Simulation summary

Crystal, Symmetry, System, Theory, Remark, Result
Sn₂In₃, P-3m1, -, MACE-MPA-0 (machine-learned potential), -, bulk elastic modulus 32 GPa
ordered Sc₀.₅In₀.₂₅Al₀.₂₅N, Pm, -1% strain applied along the [010] axis, mTASK, -, calculated lowest direct bandgap 3.192 eV
Rh₂SrB₂N, I4/mmm, pressure: 5 GPa, r2SCAN, -, V/N 12.2 Å3/atom
Au₇PdCu, P312, -, PET-OMat-S (machine-learned potential), -, V/N 17.0 Å3/atom
Ca4Mg4SnGe3, I4mm, -, PBEsol, -, formation energy -0.56 eV atom⁻¹
Cu₃Ir₄, R3, pressure: 10 GPa, PBEsol, -, frequency of the lowest Γ-point optical mode (negative values denote imaginary frequencies) 108.4 cm⁻¹
strontium iron tungstate (Sr₂FeWO₆), Fm-3m, -, r2SCAN, -, frequency of the lowest Γ-point optical mode (negative values denote imaginary frequencies) -102.3 cm⁻¹
NiRu₅, P-6m2, pressure: 20 GPa, r2SCAN, without LO-TO splitting, highest Γ-point phonon frequency 310 cm⁻¹